monoclinic SrGeP2O8 (C2/m), (001) biaxial strain, ε∥ = +2.4%, ε⊥ = 0; SevenNet-l3i5 (machine-learned potential); total energy per atom referenced to zero strain: 10.61 meV atom⁻¹; mean in-plane stress (negative in compression): 5.315 GPa
trigonal Cd3Zn3Se5Te (P3m1); Stillinger-Weber (force field) (remark: without LO-TO splitting); highest Γ-point phonon frequency: 316 cm-1
CsMg2Cd2As3 (P4mm); PBEsol (remark: doubtful); CBM effective mass: 0.26 m₀
cubic VRu7 intermetallic (Fm-3m); r2SCAN; ΔHf: 0.00 eV per atom
CsCl-type AgLi (Pm-3m), on the lattice of AgZn; MACE-MPA-0 (machine-learned potential) (remark: without LO-TO splitting); highest Γ-point phonon frequency: 298 cm-1
tetragonal Pb2CdSnS4 (lead cadmium tin sulfide) (I4/mmm); r2SCAN; theoretical band-gap energy: 0.00 eV
monoclinic TiPtNi2Si4 (titanium platinum nickel silicide) (Pm), uniaxially strained by -3% along [001], zero transverse strain; LAK; DOS near EF (about ±0.2 eV): 0.489 states/eV per atom
orthorhombic Mn3Co4Ge (manganese cobalt germanide) (Cmmm); PBEsol+DMFT; theoretical band-gap energy: 0.00 eV
cubic Pb2AlNbO6 (lead aluminum niobium oxide) (Fm-3m), ε_[110] = -1.2%, uniaxial; optB88-vdW (remark: doubtful); CBM effective mass: 0.58 m₀
rhombohedral Sb4MnSe8 (R-3m); PET-OMat-S (machine-learned potential); elastic stiffness c44: 18.35 GPa; Poisson's ratio (Hill): 0.279; polycrystalline longitudinal sound velocity: 3.322 km s⁻¹; aggregate shear-wave velocity VS: 1.841 km s⁻¹; elastic Debye temperature θD: 204.6 K
cubic Zr3AlC (zirconium aluminum carbide) (Pm-3m); r2SCAN; atomic volume: 18.5 A^3/atom
MoPd2 (I4/mmm); PBEsol; DOS near EF (about ±0.4 eV): 0.753 states/eV per atom